DFT results

DFT (PBEsol) gives HgZn3S2Se2 in #38 (+1% isotropic strain within the (010) plane) a distance from Se to its farthest first-shell neighbor of 2.600 Å and a strain along the (010) plane normal of -0.828 %. r2SCAN meta-GGA gives SnGeS3Se in #1 (+3% isotropic strain within the (001) plane) a distance from Se to its farthest first-shell neighbor of 2.541 Å and a strain along the (001) plane normal of -3.410 %. PBE+D3(BJ) gives Sn2S3Se in #11 (-2.25% isotropic strain within the (001) plane) a distance from Se to its farthest first-shell neighbor of 2.683 Å and a strain along the (001) plane normal of 1.978 %. DFT (PBE) predicts that Pb4Sn2S4TeSe in #38 (+0.5% isotropic strain within the (001) plane) has a distance from Se to its farthest first-shell neighbor of 3.115 Å and a strain along the (001) plane normal of -0.641 %. r2SCAN+D3(BJ) predicts that orthorhombic diantimony triselenide (+1% isotropic strain within the (100) plane) has a distance from Se to its farthest first-shell neighbor of 2.809 Å and a strain along the (100) plane normal of -0.923 %. rev-vdW-DF2 predicts that SnGeSe2 in Pmn21 (+3.6% biaxial strain in the (010) plane) has a distance from Se to its farthest first-shell neighbor of 2.822 Å and a strain along the (010) plane normal of -1.928 %. r2SCAN meta-GGA predicts that Cu3VSe2S2 in Cmm2 (-1.2% biaxial strain in the (010) plane) has a distance from Se to its farthest first-shell neighbor of 2.415 Å and a strain along the (010) plane normal of 0.895 %. rev-vdW-DF2 predicts that PtWSe4 in P2/m (at 1 GPa) has a distance from Se to its farthest first-shell neighbor of 2.582 Å and a volume strain εV of -2.281 %. DFT (PBE) predicts that Mg3Zn5SSe7 in Pm (-3% biaxial strain in the (010) plane) has a distance from Se to its farthest first-shell neighbor of 2.558 Å and a strain along the (010) plane normal of 2.589 %. r2SCAN+D3(BJ) predicts that HfPtSe4 in C2/m (-0.5% biaxial strain in the (100) plane) has a distance from Se to its farthest first-shell neighbor of 2.661 Å and a strain along the (100) plane normal of 0.400 %. PBE+D3(BJ) gives In3GaSe4 in #8 (uniaxial [010] strain of +2.4%) a distance from Se to its farthest first-shell neighbor of 2.679 Å and a mean transverse strain ε_trans of -0.673 %. DFT (PBEsol) predicts that ZnCdSeTe in #25 (uniaxial [010] strain of +2%) has a distance from Se to its farthest first-shell neighbor of 2.648 Å and a mean transverse strain ε_trans of -0.649 %.